Calculated properties

At the HSE06 on r2SCAN+rVV10 geometries level, B1 CaO with 1 substitutional Zn on the Ca sublattice per 16-formula-unit supercell (relaxed to zero stress) (remark: not checked against measurements) shows a total energy referenced to 0.937 NaCl-type CaO plus 0.063 wurtzite-type ZnO of 49.9 meV per formula unit.